Calculated properties

MnZrO4 (P2/c, #13) by r2SCAN+U → mean Bader charge (Mn) 2.03 e, mean Bader charge (Zr) 2.70 e, mean Bader charge (O) -1.18 e
Cs3CdMn2Cl9 (P-3m1) by r2SCAN+U+rVV10 → mean Bader charge (Cs) 0.87 e, mean Bader charge (Cd) 1.24 e, mean Bader charge (Mn) 1.47 e, mean Bader charge (Cl) -0.76 e
YAu2Ga2 (I4/mmm, #139) by r2SCAN → mean Bader charge (Y) 1.86 e, mean Bader charge (Au) -1.31 e, mean Bader charge (Ga) 0.38 e
C2H10N2OS3W (P21/c, #14) by r2SCAN+rVV10 → mean Bader charge (N) -1.15 e, mean Bader charge (H) 0.33 e, mean Bader charge (W) 2.11 e, mean Bader charge (C) 0.29 e, mean Bader charge (O) -1.07 e, mean Bader charge (S) -0.86 e
Ti4Ge(PO4)6 (R3, #146) by r2SCAN+U → mean Bader charge (Ti) 2.51 e, mean Bader charge (Ge) 1.46 e, mean Bader charge (P) 3.91 e, mean Bader charge (O) -1.46 e
Ca2Rh2Ge (Fdd2, #43) by r2SCAN → mean Bader charge (Ca) 1.35 e, mean Bader charge (Rh) -1.22 e, mean Bader charge (Ge) -0.26 e
KAlCr2O8 (P-3m1, #164) by r2SCAN → mean Bader charge (K) 0.90 e, mean Bader charge (Al) 2.62 e, mean Bader charge (Cr) 2.23 e, mean Bader charge (O) -1.00 e
Ag2ZrTeO6 (R-3) by r2SCAN → mean Bader charge (Ag) 0.69 e, mean Bader charge (Zr) 2.73 e, mean Bader charge (Te) 3.51 e, mean Bader charge (O) -1.27 e
YZrSe3 (C2) by r2SCAN+rVV10 → mean Bader charge (Y) 1.87 e, mean Bader charge (Zr) 1.89 e, mean Bader charge (Se) -1.25 e
KNa3Cd4F12 (Im-3, #204) by r2SCAN → mean Bader charge (K) 0.90 e, mean Bader charge (Na) 0.91 e, mean Bader charge (Cd) 1.49 e, mean Bader charge (F) -0.80 e
V5Pt (C2/m, #12) by r2SCAN → mean Bader charge (V) 0.36 e, mean Bader charge (Pt) -1.82 e
C10H10Cl2N2O4 (P21/c, #14) by r2SCAN+rVV10 → mean Bader charge (C) 0.53 e, mean Bader charge (H) 0.29 e, mean Bader charge (O) -1.25 e, mean Bader charge (N) -1.32 e, mean Bader charge (Cl) -0.25 e
Na3ZrF8 (Cmcm, #63) by r2SCAN → mean Bader charge (Na) 0.92 e, mean Bader charge (Zr) 2.88 e, mean Bader charge (F) -0.70 e
Pt3CuB (C2/m) by r2SCAN → mean Bader charge (Pt) -0.31 e, mean Bader charge (Cu) 0.40 e, mean Bader charge (B) 0.53 e
SrZn3 (Pmmn, #59) by r2SCAN → mean Bader charge (Sr) 1.33 e, mean Bader charge (Zn) -0.44 e
BaCu2Al5 (Immm) by r2SCAN → mean Bader charge (Ba) 1.13 e, mean Bader charge (Cu) -2.59 e, mean Bader charge (Al) 0.81 e
C7H8O3S (P212121, #19) by r2SCAN+rVV10 → mean Bader charge (C) 0.30 e, mean Bader charge (H) 0.14 e, mean Bader charge (O) -1.16 e, mean Bader charge (S) 0.27 e
Sr11LaFe6Mo6O36 (P1, #1) by r2SCAN+U → mean Bader charge (Sr) 1.63 e, mean Bader charge (La) 2.16 e, mean Bader charge (Fe) 1.91 e, mean Bader charge (Mo) 2.59 e, mean Bader charge (O) -1.31 e
Y5Co2O12 (P1, #1) by r2SCAN+U → mean Bader charge (Y) 2.24 e, mean Bader charge (Co) 1.73 e, mean Bader charge (O) -1.22 e
Eu3TiO6 (Cmc21) by r2SCAN → mean Bader charge (Eu) 1.94 e, mean Bader charge (Ti) 2.17 e, mean Bader charge (O) -1.33 e
Au2InAlTe4 (I-4, #82) by r2SCAN+rVV10 → mean Bader charge (Au) -0.24 e, mean Bader charge (In) 0.81 e, mean Bader charge (Al) 1.95 e, mean Bader charge (Te) -0.57 e
BaCeCuSeS2 (Cmcm, #63) by r2SCAN+rVV10 → mean Bader charge (Ba) 1.48 e, mean Bader charge (Ce) 1.82 e, mean Bader charge (Cu) 0.35 e, mean Bader charge (Se) -1.15 e, mean Bader charge (S) -1.25 e
Y3Rh2IrSn3 (P-62m) by r2SCAN → mean Bader charge (Y) 1.68 e, mean Bader charge (Rh) -1.58 e, mean Bader charge (Ir) -1.63 e, mean Bader charge (Sn) -0.09 e
Rb2HgPdCl6 (I4/mmm, #139) by r2SCAN+rVV10 → mean Bader charge (Rb) 0.90 e, mean Bader charge (Hg) 0.86 e, mean Bader charge (Pd) 0.72 e, mean Bader charge (Cl) -0.56 e